compound  symmetry  system  functional  result
Hf7ZrO16  P-1  at 600 K  r2SCAN meta-GGA  a-axis lattice thermal conductivity of a single 100 nm grain 4.1 W/mK; κ_L along b in a single 100 nm grain 4.2 W/mK; intragranular κ_lat along the c axis (grain size 100 nm) 3.9 W/mK
rhombohedral SmNaS2  R-3m  T = 600 K  r2SCAN meta-GGA  ω at 50% κ_ph accumulation (100 nm grains) 73 cm^-1; ω at 90% κ_ph accumulation (100 nm grains) 133 cm^-1
tetragonal SrK2P4O12  I-4  -  r2SCAN meta-GGA  largest electro-optic tensor element r_ij 0.94 pm/V; maximum electro-optic figure of merit n³r 3.35 pm/V; highest n³r normalized by the relative permittivity in the field direction 0.56 pm/V
monoclinic In2BaO4  P2_1/m  -  r2SCAN meta-GGA  rms atomic displacement of barium per Cartesian direction at 0 K 0.037 Å; rms atomic displacement of indium per Cartesian direction at 0 K 0.033 Å; rms atomic displacement of oxygen per Cartesian direction at 0 K 0.057 Å
half-Heusler RuZrTe  -  -  r2SCAN meta-GGA  rms atomic displacement of zirconium per Cartesian direction at 298 K 0.063 Å; rms atomic displacement of ruthenium per Cartesian direction at 298 K 0.063 Å; rms atomic displacement of tellurium per Cartesian direction at 298 K 0.063 Å
monoclinic In2ZnCu2S5  Cm  T = 300 K  r2SCAN meta-GGA  a-axis lattice thermal conductivity of a single 100 nm grain 3.1 W/mK; κ_L along b in a single 100 nm grain 4.2 W/mK; intragranular κ_lat along the c axis (grain size 100 nm) 3.0 W/mK
Zn3MnS4  P3m1  -  r2SCAN meta-GGA  u_rms,∥c(Zn, 298 K) 0.110 Å; rms vibrational amplitude of zinc in a direction perpendicular to c at 298 K 0.108 Å; u_rms,∥c(Mn, 298 K) 0.108 Å; rms vibrational amplitude of manganese in a direction perpendicular to c at 298 K 0.120 Å; u_rms,∥c(S, 298 K) 0.098 Å; rms vibrational amplitude of sulfur in a direction perpendicular to c at 298 K 0.100 Å
monoclinic NbTaSnO6  Cm  -  HSE06 hybrid DFT  high-frequency dielectric constant 4.48; refractive index n 2.12; birefringence Δn 0.209; below-gap reflectance 0.128; high-frequency polarizability α_∞ 17.1 Å³ per formula unit